Computed values

DFT-PBEsol gives polar orthorhombic (Pca21) HfO2 with La on 3.12% of the cation sites and Ta on 3.12% of the cation sites (stress-free, one quasi-random Hf30LaTaO64 cell, uniform polarization reversal through the tetragonal structure) (remark: the same calculation in r2SCAN+rVV10 missed its lab check; real films switch at far lower fields) an intrinsic coercive field for forward switching, from the steepest slope of the energy path of 17.2 MV/cm and an intrinsic coercive field for backward switching, from the steepest slope of the energy path of 16.8 MV/cm.
DFT-PBEsol predicts that polar orthorhombic (Pca21) HfO2 with Mg on 3.12% of the cation sites and compensating vacancies on 1.56% of the O sites ((111) film at -3% biaxial strain, one quasi-random Hf31MgO63 cell, uniform polarization reversal with the polar and spacer layers swapping roles) (remark: the same calculation in r2SCAN+rVV10 missed its lab check; real films switch at far lower fields) has an intrinsic coercive field for forward switching, from the steepest slope of the energy path of 17.0 MV/cm and an intrinsic coercive field for backward switching, from the steepest slope of the energy path of 9.0 MV/cm.
r2SCAN+rVV10 predicts that polar orthorhombic (Pca21) HfO2 with Sr on 3.12% of the cation sites and compensating vacancies on 1.56% of the O sites ((111) film at -1% biaxial strain, one quasi-random Hf31SrO63 cell, uniform polarization reversal with oxygen crossing the cation planes, through Pbcm) (remark: this method missed its lab check; real films switch at far lower fields) has an intrinsic coercive field for forward switching, from the steepest slope of the energy path of 18.9 MV/cm and an intrinsic coercive field for backward switching, from the steepest slope of the energy path of 20.0 MV/cm.
r2SCAN+rVV10 predicts that polar orthorhombic HfO2 (space group 29) with a cation-site Ce fraction of 6.25% ((001) film at -3% biaxial strain, one quasi-random Hf30Ce2O64 cell, uniform polarization reversal through the tetragonal structure) (remark: this method missed its lab check; real films switch at far lower fields) has an intrinsic coercive field for forward switching, from the steepest slope of the energy path of 18.2 MV/cm and an intrinsic coercive field for backward switching, from the steepest slope of the energy path of 17.8 MV/cm.
DFT (LDA) gives polar orthorhombic HfO2 (space group 29) with a cation-site Zr fraction of 75% (stress-free, one quasi-random Zr24Hf8O64 cell, uniform polarization reversal through the tetragonal structure) (remark: the same calculation in r2SCAN+rVV10 missed its lab check; real films switch at far lower fields) an intrinsic coercive field for forward switching, from the steepest slope of the energy path of 12.9 MV/cm and an intrinsic coercive field for backward switching, from the steepest slope of the energy path of 12.8 MV/cm.
DFT (LDA) predicts that HfO2 in space group Pca2₁ (No. 29) ((001) film at +2% biaxial strain, uniform polarization reversal with oxygen crossing the cation planes, through Pbcm) (remark: the same calculation in r2SCAN+rVV10 missed its lab check; real films switch at far lower fields) has an intrinsic coercive field for forward switching, from the steepest slope of the energy path of 16.9 MV/cm and an intrinsic coercive field for backward switching, from the steepest slope of the energy path of 16.9 MV/cm.
r2SCAN+rVV10 predicts that wurtzite Al0.67Sc0.33N with 8.33% of the anions replaced by P (stress-free, one quasi-random Al32Sc16P4N44 cell, uniform polarization reversal through the layered hexagonal structure) (remark: this method missed its lab check; real films switch at far lower fields) has an intrinsic coercive field for forward switching, from the steepest slope of the energy path of 22.7 MV/cm and an intrinsic coercive field for backward switching, from the steepest slope of the energy path of 22.3 MV/cm.
DFT (LDA) gives the polar Pca2₁ phase of Hf0.5Zr0.5O2 with 6.25 cat.% Y and 6.25 cat.% Ta (stress-free, one quasi-random Hf14Zr14Y2Ta2O64 cell, uniform polarization reversal through the tetragonal structure) (remark: the same calculation in r2SCAN+rVV10 missed its lab check; real films switch at far lower fields) an intrinsic coercive field for forward switching, from the steepest slope of the energy path of 12.6 MV/cm and an intrinsic coercive field for backward switching, from the steepest slope of the energy path of 13.1 MV/cm.
r2SCAN+rVV10 predicts that Sc-doped wurtzite AlN with Sc on 50% of cation sites ((0001) film at +2% biaxial strain, one quasi-random Al24Sc24N48 cell, uniform polarization reversal through the layered hexagonal structure) (remark: this method missed its lab check; real films switch at far lower fields) has an intrinsic coercive field for forward switching, from the steepest slope of the energy path of 3.0 MV/cm and an intrinsic coercive field for backward switching, from the steepest slope of the energy path of 2.7 MV/cm.
DFT-PBEsol gives polar orthorhombic Hf0.5Zr0.5O2 (space group 29) with a cation-site Ce fraction of 6.25% ((001) film at -1% biaxial strain, one quasi-random Hf15Zr15Ce2O64 cell, uniform polarization reversal with oxygen crossing the cation planes, through Pbcm) (remark: the same calculation in r2SCAN+rVV10 missed its lab check; real films switch at far lower fields) an intrinsic coercive field for forward switching, from the steepest slope of the energy path of 17.6 MV/cm and an intrinsic coercive field for backward switching, from the steepest slope of the energy path of 17.7 MV/cm.
DFT (LDA) predicts that polar orthorhombic (Pca21) Hf0.5Zr0.5O2 with Dy on 6.25% of the cation sites and compensating vacancies on 1.56% of the O sites (stress-free, one quasi-random Hf15Zr15Dy2O63 cell, uniform polarization reversal with the polar and spacer layers swapping roles) (remark: the same calculation in r2SCAN+rVV10 missed its lab check; real films switch at far lower fields) has an intrinsic coercive field for forward switching, from the steepest slope of the energy path of 9.5 MV/cm and an intrinsic coercive field for backward switching, from the steepest slope of the energy path of 7.8 MV/cm.
DFT (LDA) predicts that w-GaN:Sc with Sc at 33.3% of cation sites, located in every other (0001) cation plane (stress-free, Ga32Sc16N48 cell, uniform polarization reversal through the layered hexagonal structure) (remark: the same calculation in r2SCAN+rVV10 missed its lab check; real films switch at far lower fields) has an intrinsic coercive field for forward switching, from the steepest slope of the energy path of 22.2 MV/cm and an intrinsic coercive field for backward switching, from the steepest slope of the energy path of 22.2 MV/cm.